Simulation summary

| Formula | Space group | System | Functional | Remark | Result |
|---|---|---|---|---|---|
| Al/Nb co-doped tetragonal HfO2 (P42/nmc) with 6.25% Al and 6.25% Nb on the cation sites | - | clamped to the polar phase's (001) plane at +2% biaxial strain, in its own lowest orientation, one quasi-random Hf28Al2Nb2O64 cell | HSE06 on r2SCAN+rVV10 geometries | not checked against measurements; the tetragonal cell is distorted, and is tetragonal only on average | calculated Eg (counting any defect levels) 4.90 eV |
| OH-terminated amorphous InGaZnO4 (6.9 OH nm⁻²) | - | F atom (in F5W; bonded to W, and to Ga of the surface) of the adsorbed product of the step O-H* + WF6 → O-WF5* + HF, coverage 0.86 per nm² | r2SCAN+rVV10 | one small patch, and a learned potential made the glass; the surface is metastable, as it has a lower form; the product may have lower forms | fluorine–tungsten bond length 2.12 Å; adsorbate–surface F–Ga bond length 1.94 Å; vertical distance above the highest heavy atom of the adsorbate-free surface 0.5 Å |
| SiO2(101) (α-cristobalite, single SiOH: 4.9 nm⁻²) | - | Cl atom (in Cl2HHf; bonded to Hf; one of 2 alike) of the adsorbed product of the step O-HfCl3* + H2 → O-HfHCl2* + HCl (earlier: HfCl4 binds at O-H and loses Cl as HCl), coverage 0.61 per nm² | r2SCAN on r2SCAN+rVV10 geometries | the product may have lower forms | ground-state QTAIM charge of Cl -0.61 e; Bader charge on Cl in the core-hole state, including the charge of the hole 0.12 e; change in adsorbate Bader electron population from the ground state to the core-hole state (overestimates electron transfer) 0.16; full span of initial-state Cl 2p3/2 XPS shifts within the set of like atoms (highest − lowest) 0.24 eV |
| amorphous In2O3 | - | In atom (with a share of the trapped electrons; neighbours O at 2.24, 2.24, 2.26, 2.32 and 2.41 Å; nearest metal In at 3.04 Å; 1.75 Å from the defect) at an O vacancy (charge 0; the missing O was bonded to 3 In; nearest metals In at 1.5 Å, In at 1.8 Å, In at 3.0 Å, In at 3.6 Å and In at 3.7 Å) | LAK on r2SCAN geometries | such values missed their lab check, which had only other elements; a learned potential made the glass | ¹¹⁵In C_Q 195 MHz; quadrupolar asymmetry 0.72 |
| alpha-Al2O3 | R-3c, #167 | Cr_Al center, charge 0, spin 3/2, about C3 symmetry, nucleus: Al with 6 O at 1.85 to 1.97 Å, 3.49 Å from the atom with the most spin, mean of 3 alike | r2SCAN on HSE06 geometries | - | quadrupole coupling constant CQ(²⁷Al) 1.87 MHz; spin-up minus spin-down electron count in the atom's Voronoi cell 0.002 electrons |
| polar orthorhombic (Pca21) ZrO2 | - | (111) film at 0% biaxial strain, single domain, axis 1 the long one and 3 along the polarization as counted from fluorite | LDA | not checked against measurements | C44 87 GPa; C55 94 GPa; C66 131 GPa |
| freestanding 1T-ZrS2 monolayer with one Ni adatom | - | - | HSE | such sites, shapes and spins missed their lab check | Ni atom height h relative to the outer atomic plane of the sheet at charge +1 0.61 Å; net Bader charge of Ni in the +1 charge state 0.54 e; total magnetic moment (spin only) in charge state 0 0.0 Bohr magnetons; minimum Ni–S distance for defect charge 0 2.17 Å; Ni atom height h relative to the outer atomic plane of the sheet at charge 0 0.34 Å; net Bader charge of Ni in the 0 charge state 0.19 e |
| gaseous BiMe | - | name: methylbismuth | binary-encounter-Bethe (BEB) theory on Hartree-Fock orbitals with an ωB97M-V threshold | not checked against measurements | electron-impact ionization rate constant (Maxwellian EEDF, Te = 2 eV) 1.3e-15 m³/s; electron-impact ionization rate constant (Maxwellian EEDF, Te = 3 eV) 6.3e-15 m³/s; electron-impact ionization rate constant (Maxwellian EEDF, Te = 5 eV) 2.6e-14 m³/s; electron-impact ionization rate constant (Maxwellian EEDF, Te = 10 eV) 9.2e-14 m³/s |
| reaction Rh(C2H4)2Cp(g) + 10 O2(g) → Rh(s) + 9 CO2(g) + 9/2 H2(g) + 2 H2O(g) | - | - | CCSD(T) with measured sublimation enthalpies | - | heat of reaction at 298 K (ΔH) -44.22 eV |
| one Pt atom on free-standing monolayer 1H-MoS2 with Nb in place of one Mo | - | - | r2SCAN+rVV10 | not checked against measurements | energy barrier for passing through the monolayer from the landing site 3.92 eV |
| aqueous-phase attack of the H2F3⁻ ion that cleaves the Si–N bond of Si(NH2)2F-NHSiH3 (a cluster representing silicon nitride) | - | 3 further explicit waters, etchant at 1 mol/L, associative path | ωB97M-V/C-PCM//B3LYP-D4 | this method missed its lab check | G(INT3, adduct) − G(separated reactants) at 25 °C -27.6 kJ mol⁻¹; ΔG_TS4 relative to the sum of the isolated reactants (transfer of 2 H, T = 25 °C) -21.0 kJ mol⁻¹; free energy of the adduct INT4 relative to the isolated reactants at 25 °C -49.4 kJ mol⁻¹; Gibbs energy at 25 °C of transition state 5 (2 hydrogen transfers) with respect to the infinitely separated reactants -18.6 kJ mol⁻¹; ΔG(INT5, adduct) at 25 °C relative to separated reactants -60.9 kJ mol⁻¹; ΔG(isolated reactants → TS6) at 25 °C with the Si-N bond breaking in TS6 -17.2 kJ mol⁻¹ |
| HCHO* on Co(0001) | - | - | rev-vdW-DF2 | this method missed its lab check on binding energies | ΔG of adsorption at 200 °C and a pressure of 10 Pa, harmonic adsorbate model 0.15 eV; ΔG of adsorption at 300 °C and a pressure of 10 Pa, harmonic adsorbate model 0.40 eV; ΔG of adsorption at 400 °C and a pressure of 10 Pa, harmonic adsorbate model 0.66 eV |
| amorphous indium gallium zinc oxide with an atomic ratio of In:Ga:Zn = 2:1:1 | - | In atom (bonded to 6 O at 2.08 to 2.56 Å), defect-free, quenched sample 4 | HSE06 on r2SCAN geometries | such values missed their lab check, which had only other elements; a learned potential made the glass | ¹¹⁵In C_Q -201 MHz |
| cubic Ir | Fm-3m, #225 | free-standing 0.77 nm thick (100) film, 4 atomic layers, 300 K, current along [011] | PBEsol + non-self-consistent spin-orbit coupling on rescaled r2SCAN geometries | not checked against measurements | width-normalised ballistic conductance for a chemical potential shift of -0.2 eV 15.5 G₀/nm; width-normalised ballistic conductance for a chemical potential shift of -0.1 eV 16.9 G₀/nm; width-normalised ballistic conductance for a chemical potential shift of +0.1 eV 17.7 G₀/nm; width-normalised ballistic conductance for a chemical potential shift of +0.2 eV 15.9 G₀/nm |
| cubic CdTe | F-43m, #216 | Fe on Cd's site at the intrinsic stacking fault on (111), charge +1 | r²SCAN | - | local magnetic moment on Fe in the site adjacent to the fault plane 3.71 Bohr magnetons; m_Fe away from the fault (bulk-like site) 3.71 Bohr magnetons |
| cubic OsAl | Pm-3m, #221 | carbon hopping between interstitial positions | r2SCAN+rVV10 on rescaled r2SCAN geometries | not checked against measurements | Em (3D diffusion, without ZPE) 1.82 eV; 3D diffusion barrier with r2SCAN zero-point correction 1.80 eV |
| bare W(110) | - | reaction [C2H5O]* + HfCp2Me2 → Me* + [C2H5O]Hf(C5H5)2Me (HfCp2Me2 = bis(cyclopentadienyl)dimethylhafnium) at a full inhibitor layer of ethanol (bound by EtOH → C2H5O* + ½ H2; 6.7 per nm²), 1.48 nm² cell, gas at 10 Pa | transition-state theory on rev-vdW-DF2//r2SCAN+rVV10 | not checked against measurements; a higher saddle may lie on the way; an inhibitor lifts off the surface, over an unknown barrier; from a constrained structure, not a true saddle; includes a rearrangement of the surface; the separated products may be too high; the top may be a constrained point on the way into the layer; with estimated vibrations | log10 of the site-normalized net reaction rate in s⁻¹ at 150 °C, with competing channels neglected -26.6; log10 of the site-normalized net reaction rate in s⁻¹ at 250 °C, with competing channels neglected -22.3; log10 of the site-normalized net reaction rate in s⁻¹ at 350 °C, with competing channels neglected -19.3 |
| GB diffusion of self-interstitial Ir in CsCl-type IrAl along the symmetric Σ5 (310) boundary with tilt axis [001] | - | - | RPBE | not checked against measurements; a path might leave an antisite behind; may depend on the cell's width | migration barrier along [1-30] 4.16 eV; minimum migration barrier over directions, relative to the bulk value 1.52 eV; migration barrier in the easiest direction minus the bulk's, plus the segregation energy -5.36 eV |
| gallium zinc oxide (amorphous, 5 Ga per 1 Zn) | - | O atom (bonded to 3 Ga; 3.62 Å from the defect) at an O vacancy holding one H (charge +1; as H on metal; the missing O was bonded to 3 Ga; nearest metals Ga at 1.8 Å, Ga at 2.0 Å, Ga at 2.0 Å, Zn at 3.2 Å and Ga at 3.4 Å) | LAK on r2SCAN geometries | such values missed their lab check; a learned potential made the glass; includes a lasting rearrangement of the glass | ¹⁷O quadrupolar coupling constant C_Q 3.81 MHz |
| amorphous In-Ga-Zn oxide (In:Ga:Zn = 1:1:4) | - | Zn atom (neighbours O at 1.96, 2.00 and 2.07 Å; nearest metal Zn at 2.71 Å; 1.64 Å from the defect) with the most spin in its sphere at an O vacancy (charge +1; the missing O was bonded to 1 In and 2 Zn; nearest metals Zn at 1.6 Å, Zn at 1.7 Å, Zn at 2.7 Å, In at 3.0 Å and In at 3.1 Å) | HSE06 on r2SCAN geometries | a learned potential made the glass; it may ionize in a larger cell; this form is never the stable one in HSE06 | s contribution to the local spin moment in the PAW sphere 0.082 electrons; atomic p spin population (PAW sphere) 0.061 electrons; local d spin magnetization in the PAW sphere 0.002 electrons |
| AlN (wurtzite), Be content 4.17% and Hf content 4.17% of cation sites | - | stress-free, one quasi-random Al44Be2Hf2N48 cell, uniform polarization reversal through the layered hexagonal structure | r²SCAN | the same calculation in r2SCAN+rVV10 missed its lab check; real films switch at far lower fields | intrinsic Ec from the steepest slope of the path (forward) 27.6 MV/cm; intrinsic Ec from the steepest slope of the path (backward) 28.0 MV/cm |
| amorphous In-Zn oxide (In:Zn = 1:3) | - | Zn atom (neighbours O at 1.88, 1.99, 2.03 and 2.08 Å; nearest metal Zn at 2.94 Å; 3.68 Å from the defect) at an O vacancy (charge +2; the missing O was bonded to 4 In; nearest metals In at 2.2 Å, In at 2.5 Å, In at 2.6 Å, In at 2.6 Å and Zn at 2.9 Å) | r²SCAN | such values missed their lab check; a learned potential made the glass | ⁶⁷Zn quadrupole coupling constant (C_Q) -23.0 MHz; quadrupolar asymmetry 0.26 |
| otherwise clean Si0.75Ge0.25(001)(2×1) of an unrelaxed epilayer lattice-locked to silicon, −1.0% biaxial strain | - | reaction H* + H* → H2(g) (recombinative desorption) at neighbouring atoms of two dimers in one row (Ge-H and Ge-H), 2.36 nm² cell | r2SCAN+rVV10 | one random arrangement of the alloy | zero-point energy correction to the activation energy -0.11 eV; ZPE(separated products) − ZPE(initial state) -0.14 eV |
| wurtzite GaN | P63mc | Si on Ga's site, charge +1, no free-carrier scattering, 1e20 defects/cm³ | r2SCAN + T-matrix and Boltzmann transport | this method missed its lab check on dopants that give free carriers | average phonon-defect scattering rate at 1 THz due to the mass difference only 0.016 ns⁻¹; average phonon-defect scattering rate at 1.5 THz due to the mass difference only 0.078 ns⁻¹; average phonon-defect scattering rate at 2 THz due to the mass difference only 0.24 ns⁻¹; average phonon-defect scattering rate at 3 THz due to the mass difference only 1.2 ns⁻¹; average phonon-defect scattering rate at 4 THz due to the mass difference only 4.4 ns⁻¹; average phonon-defect scattering rate at 6 THz due to the mass difference only 35 ns⁻¹ |